With r²SCAN, we obtain for BaMoN3 (C2/m) a size of the Mo NMR quadrupolar coupling C_Q of 5.75 MHz and a highest nuclear quadrupole resonance frequency of molybdenum of 1.60 MHz. With r²SCAN, we obtain for LiMnIO6 (P312) a size of the Mn NMR quadrupolar coupling C_Q of 7.90 MHz, a highest nuclear quadrupole resonance frequency of manganese of 2.37 MHz, an iodine electric field gradient (V_zz) of 3.57 ×10²¹ V/m², an iodine electric field gradient (EFG) asymmetry parameter of 0.05, a size of the I NMR quadrupolar coupling C_Q of 59.5 MHz and a highest nuclear quadrupole resonance frequency of iodine of 17.8 MHz.